crystal	space group	functional	remark	mean first-shell distance ⟨R⟩ for the Cd site [angstrom]
Cd2IrSr2	C2/m	r2SCAN	-	2.802
Cd5Zn2Hf4	P2/m	r2SCAN	-	3.037
YCd4	Pmma	PBEsol	doubtful: a label or description may not fit the structure that was computed	2.890